First-principles data

Crystal & Space group & System & observed & Functional & Remark & Computed band gap [eV] \\
\hline
Ti3FeO6 & #36 & - & - & GGA-PBEsol & - & 0.00 \\
Ti4CdAu & Pmmn & - & - & r²SCAN & doubtful: it relaxed to a cell whose proportions differ from the given one's by over 8% & 0.00 \\
Sr3ZnTaNbO9 & #156 & - & - & evGW0@r2SCAN & - & 5.20 \\
MnRhNi6 & #69 & - & - & GGA-PBEsol & - & 0.00 \\
Ta3ReS6Se2 & #44 & under biaxial strain of +3% in the (010) plane & - & HSE06+D3(BJ) & - & 0.00 \\
VMo3B4 & #6 & - & - & LDA & - & 0.00 \\
Ru9Ir & #187 & - & - & TPSS & - & 0.00 \\
Ba5Al6 & #187 & - & - & GGA-PBEsol & - & 0.00 \\
Ir3Si2 & P-3m1 & +2% biaxial strain in the (0001) plane, other dimensions held & - & HSE & - & 0.00 \\
Mg4ZnS5 & #160 & [11-20] axis strained uniaxially by +0.75% & - & HSE & - & 3.87 \\
Rh3Ru5 & P2/m & at 6 GPa & - & GGA-PBEsol & - & 0.00 \\
Mn7CuO8 & #123 & using the Mg7CuO8 cell parameters & - & r²SCAN & - & 0.00 \\
Ba2HgAs2 & #36 & under biaxial strain of -2.4% in the (001) plane & - & GGA-PBEsol & doubtful: the gap is so narrow that the bands may be crossed or inverted & 0.10 \\
ZnTe (zinc telluride) & #160 & - & ZnTe (cubic, F-43m): band gap 2.26 eV (300 K) & r2SCAN+D4 & - & 1.88 \\
AlYCu2 & #225 & - & - & HSE & - & 0.00 \\
Ti3RuRh2 & #123 & - & - & LDA & - & 0.00 \\